Calculations on orthorhombic AgP₃O₉ [C222₁] with r2SCAN meta-GGA yield an elastic constant (C44) of 21.3 GPa, an elastic constant (C55) of 13.7 GPa and an elastic constant (C66) of 56.0 GPa.

Calculations on tetragonal Ti₅RhPt₂ [P4̄m2] with r2SCAN meta-GGA yield an interband ε2 (0.5 eV) of 78, an interband ε2 (0.75 eV) of 56, an interband ε2 (1 eV) of 51, an interband ε2 (1.25 eV) of 40, an interband ε2 (1.5 eV) of 33 and an interband ε2 (2 eV) of 25.